formula  space group  system  theory  remark  result
InGaZnO4  P2/m  Si on Ga's site next to Zn on Ga's site, with its cations ordered, net spin 1 μB at charge +1 and 0 μB at charge 0  DD-r2SCAN + one-dimensional multiphonon theory with HSE06 coupling  the carrier changes its orbital on the way; from an extrapolated curve; such values missed their lab check badly, and real capture can be far faster  direct multiphonon capture cross-section at 300 K (hole capture at charge 0) 1.5e-14 cm²
3C-silicon carbide  -  iridium substituting for silicon (Ir<sub>Si</sub>), net spin 0 μB at charge +1 and 1 μB at charge 0  HSE06 + one-dimensional multiphonon theory  from an extrapolated curve; near or past the s-wave limit, so it only shows fast capture; such values missed their lab check badly, and real capture can be far faster  direct multiphonon capture cross-section at 300 K (electron capture at charge +1) 2.7e-13 cm²; direct multiphonon capture cross-section at 150 K (electron capture at charge +1) 5.3e-13 cm²; direct multiphonon capture cross-section at 450 K (electron capture at charge +1) 1.8e-13 cm²; direct multiphonon capture coefficient at 300 K (electron capture at charge +1) 5.5e-06 cm³/s; activation energy of the capture cross-section near 300 K (electron capture at charge +1) -0.03 eV
zinc-blende SiGe  F-43m  vacancy of Si next to interstitial O, an ordered alloy, net spin 1 μB at charge -1 and 0 μB at charge -2  HSE06 + one-dimensional multiphonon theory  the same atoms are lower as another defect; such values missed their lab check badly, and real capture can be far faster  direct multiphonon capture cross-section at 300 K (electron capture at charge -1) 2.4e-16 cm²; direct multiphonon capture cross-section at 150 K (electron capture at charge -1) 9.8e-17 cm²; direct multiphonon capture cross-section at 450 K (electron capture at charge -1) 3.2e-16 cm²; direct multiphonon capture coefficient at 300 K (electron capture at charge -1) 4.9e-09 cm³/s; activation energy of the capture cross-section near 300 K (electron capture at charge -1) 0.02 eV
hexagonal La2O3  P-3m1  N on O's site, net spin 1 μB at charge 0 and 0 μB at charge -1  r2SCAN + one-dimensional multiphonon theory with HSE06 coupling  the host also self-traps holes; other routes probably dominate; such values missed their lab check badly, and real capture can be far faster  direct multiphonon capture cross-section at 300 K (hole capture at charge -1) 6.5e-18 cm²